[PBE] WMn intermetallic in R-3m (remark: not the ground state): calculated band-gap energy = 0.0 eV
[PET-OMAD-S (machine-learned potential)] Ta3Nb5N8 in Pm: compression modulus = 302 GPa
[Stillinger-Weber (force field)] wurtzite zinc selenide in P6_3mc, +3% biaxial strain in the (0001) plane, other dimensions held: strain energy per atom = 19.22 meV atom⁻¹, direction-averaged in-plane stress σ_ip (positive for tension) = 4.490 GPa
[MACE-MPA-0 (machine-learned potential)] Pt3PdSi4 in Pm, -2% biaxial strain in the (010) plane: cell volume per atom = 15 Å³/atom
[HSE06@PBE] WMoS3Se in P3m1, -4.5% uniaxial strain along [0001]: calculated band-gap energy = 0.9 eV
[PET-OMat-S (machine-learned potential)] alpha-tungsten diphosphide, -1% biaxial strain in the (001) plane: strain energy per atom = 2.712 meV atom⁻¹, direction-averaged in-plane stress σ_ip (positive for tension) = -3.036 GPa
[PBE] HfSSe, 2D form: lowest zone-center optical phonon frequency (negative if imaginary) = 104.3 cm^-1
[r2SCAN] TiS2, sheet: ionization potential (IP) = 6.1 eV
[PET-MAD-S 1.6 (machine-learned potential)] GaAl7As4Sb4 in Cm, +3% biaxial strain in the (100) plane, other dimensions held: strain energy per atom = 20.14 meV atom⁻¹, direction-averaged in-plane stress σ_ip (positive for tension) = 3.907 GPa
[SevenNet-0 (machine-learned potential)] TiSi2O6 in C2: formation energy = -2.9 eV per atom
[PBE] Ti2CoCu intermetallic in P4/mmm, -2% biaxial strain in the (100) plane: unit-cell parameter c = 6.164 angstrom, D_calc = 6.578 g/cm^3, average nearest-neighbour interatomic distance = 2.597 angstrom, minimum first-shell coordination distance d_min of Ti = 2.577 angstrom, maximum distance from Ti to its first-shell neighbors = 3.219 angstrom, strain along the (100) plane normal = 3.181 %
[PBE] yttrium scandium indium nitride YSc2In2N5 in Imm2, +1.6% biaxial strain in the (001) plane, other dimensions held: strain energy per atom = 8.260 meV atom⁻¹, direction-averaged in-plane stress σ_ip (positive for tension) = 6.174 GPa
[rev-vdW-DF2] VReSe4 in P-6m2: cell parameter a = 3.337 angstrom, unit-cell parameter c = 12.35 angstrom, D_calc = 7.713 g/cm^3, average nearest-neighbour interatomic distance = 2.508 angstrom, minimum first-shell coordination distance d_min of V = 2.489 angstrom, maximum distance from V to its first-shell neighbors = 2.489 angstrom
[PBE] Rb3NbO8 in I-42m, on the lattice of K3NbO8: effective mass of electrons = 2.21 m_e
[revPBE] ordered NaMnP0.5As0.5 in P4mm, spins alternating (110) planes (remark: doubtful: it includes the strain energy of another functional's geometry): energy relative to the FM-initialized state = 7.79 meV per Mn atom
[PBE] Heusler Ni2MnGe in Fm-3m: near-Fermi-level density of states (DOS, window half-width ≈ 0.2 eV) = 0.672 states/eV per atom, mean Fermi speed = 4.053 10⁵ m/s, spin polarization ratio near the Fermi energy = -23.87 %, highest spin magnetic moment among all atomic sites = 3.356 Bohr magnetons